First-principles data

DFT-r2SCAN predicts that CsKTi2O12I2 (space group C2) has an average nearest-neighbor distance around Cs (CN = 6) of 2.957 Å and an average nearest-neighbor distance around K (CN = 6) of 2.920 Å.